First-principles data

diamond(100)-(2×1), with one H on each dimer atom, etch step (*C)2(*CH)CH + H2O(g) → (*C)2(*CH)C(OH) + H2(g) (H2O replacing H), 1.01 nm² cell | r²SCAN+rVV10 | equilibrium length of the product's new C-O bond 1.42 angstrom